Q: What does PET-OMAD-S (machine-learned potential) give for TiRuAl (Amm2) (remark: without LO-TO splitting)?
A: The highest phonon wavenumber at q = 0 (without LO–TO splitting) is 498 1/cm.

Task: estimate the PET-MAD-S 1.6 (machine-learned potential) result for ordered Sn0.25Si0.75C2 (No. 156) (remark: without LO-TO splitting).
Answer: highest phonon wavenumber at q = 0 (without LO–TO splitting) 1171 1/cm

Task: estimate the PET-OMat-S (machine-learned potential) result for Au8Ni (No. 139) (remark: without LO-TO splitting).
Answer: highest phonon wavenumber at q = 0 (without LO–TO splitting) 139 1/cm

Q: What does GGA-PBEsol give for AlCoRuNb (No. 47) (remark: without LO-TO splitting)?
A: The highest phonon wavenumber at q = 0 (without LO–TO splitting) is 373 1/cm.

Task: estimate the GGA-PBEsol result for Ni3Co3Fe (No. 176) (remark: without LO-TO splitting).
Answer: highest phonon wavenumber at q = 0 (without LO–TO splitting) 308 1/cm

Task: estimate the LDA result for LaSH (No. 187) (remark: without LO-TO splitting).
Answer: highest phonon wavenumber at q = 0 (without LO–TO splitting) 1157 1/cm

Q: What does rVV10 give for C4H6O2Te2 (No. 2) (remark: without LO-TO splitting)?
A: The highest phonon wavenumber at q = 0 (without LO–TO splitting) is 3068 1/cm.

Task: estimate the PET-OMat-S (machine-learned potential) result for NiCuAg2Co2 (No. 12) (remark: without LO-TO splitting).
Answer: highest phonon wavenumber at q = 0 (without LO–TO splitting) 254 1/cm

Task: estimate the HSE06 result for CoIn2 (Fm-3m) (remark: doubtful: a missing or small moment may come from starting with too little spin, or none; without LO-TO splitting).
Answer: highest phonon wavenumber at q = 0 (without LO–TO splitting) 185 1/cm

Q: What does EAM (force field) give for MgAu2 (No. 194) (remark: without LO-TO splitting)?
A: The highest phonon wavenumber at q = 0 (without LO–TO splitting) is 310 1/cm.

Task: estimate the PET-OMat-S (machine-learned potential) result for RhCoAs2 (No. 11) (remark: without LO-TO splitting).
Answer: highest phonon wavenumber at q = 0 (without LO–TO splitting) 274 1/cm

Task: estimate the PET-OMat-S (machine-learned potential) result for LiCs2NF6 (No. 225) (under 6 GPa pressure) (remark: without LO-TO splitting).
Answer: highest phonon wavenumber at q = 0 (without LO–TO splitting) 448 1/cm

Q: What does GGA-PBEsol give for Bi2CdO4 (No. 12) (remark: without LO-TO splitting)?
A: The highest phonon wavenumber at q = 0 (without LO–TO splitting) is 498 1/cm.

Q: What does EAM (force field) give for Ni2Cu2PtFe2 (No. 12) (remark: without LO-TO splitting)?
A: The highest phonon wavenumber at q = 0 (without LO–TO splitting) is 278 1/cm.

Q: What does EAM (force field) give for Ni2PtFe6 (No. 164) (remark: without LO-TO splitting)?
A: The highest phonon wavenumber at q = 0 (without LO–TO splitting) is 279 1/cm.

Task: estimate the r²SCAN+D3(BJ) result for C4H3BrN2 (No. 14) (under 2 GPa pressure) (remark: without LO-TO splitting).
Answer: highest phonon wavenumber at q = 0 (without LO–TO splitting) 3195 1/cm